According to DFT (PBEsol), an ordered alloy with zirconium at a site fraction x = 1/16 on the molybdenum sublattice of Mo [Im-3m, #229] (Mo15Zr cell in Pm-3m, no net charge, uniaxial-stress tension in [100], other stress components zero) (remark: not checked against measurements; earlier instabilities weren't tested) has an ideal tensile strength (first peak of the true stress) of 27.7 GPa, an engineering tensile strain at the peak stress of 12.5 % and a change in the ideal tensile strength from the pure host's of -8.0 %.
According to r2SCAN meta-GGA, the (11-22)[1-100] symmetric tilt boundary in hexagonal close-packed Ru (44-site bicrystal supercell, smallest width 4.7 Å, 13 Å between boundaries, stretched along the boundary normal at 0 K with lateral dimensions fixed, 450 eV energy cutoff) (remark: not checked against measurements; a rearranged structure's, as it gave way in part first, so it may depend much on the loading steps; usually a few % past an instability) has an ideal tensile strength (the highest normal stress) of 37.6 GPa.
At the HSE06 on r2SCAN geometries level, an ordered alloy with tellurium at a site fraction x = 1/8 on the nitrogen sublattice of AlN [P63mc, #186] (wurtzite phase, neutral Al8N7Te cell with P3m1 symmetry, under uniaxial tensile stress in the [0001] direction) (remark: not checked against measurements; the structure may change to another form before the highest stress; earlier instabilities weren't tested) shows an ideal tensile strength (estimated at r2SCAN's peak strain) of 24.7 GPa.
At the DFT (PBEsol) level, substitutional Se at the Σ5(210)[001] symmetric tilt grain boundary in fcc Cu (0.14 nm² of boundary per Se atom, tensile test along the boundary normal at T = 0 K, in-plane lattice constants held fixed, 30-site bicrystal, shortest in-plane dimension 3.6 Å, boundary separation 12 Å) (remark: not checked against measurements; a rearranged structure's, as it gave way in part first, so it may depend much on the loading steps; less sure, as a step didn't converge; usually a few % past an instability) shows an ideal tensile strength (the highest normal stress) of 9.8 GPa.
At the HSE06 on r2SCAN geometries level, AlP [F-43m, #216] ([110] tensile deformation with full transverse and shear relaxation) (remark: the same calculation in r2SCAN missed its lab check) shows an ideal tensile strength (estimated at r2SCAN's peak strain) of 19.0 GPa.
According to RPBE, TiAl3 [I4/mmm, #139] (D0₂₂, uniaxial tension along [110], other stresses relaxed) (remark: the same calculation in r2SCAN missed its lab check) has an ideal tensile strength (first peak of the true stress) of 18.2 GPa.
According to r2SCAN meta-GGA, ordered V-for-W substitution (1 per 16 W sites) in W [Im-3m, #229] (W15V cell in Pm-3m, no net charge, uniaxial-stress tension in [100], other stress components zero) (remark: not checked against measurements; earlier instabilities weren't tested) has an ideal tensile strength (first peak of the true stress) of 33.1 GPa, an engineering tensile strain at the peak stress of 17.5 % and a change in the ideal tensile strength from the pure host's of 2.4 %.